Calculated properties

## one excess K atom in hydrogenated a-Si with 10% H, in charge state +1, mean value across supercells
DFT-r2SCAN results
remark: a learned potential made the glass
elastic strain energy of the glass network at the start of migration: -0.49 eV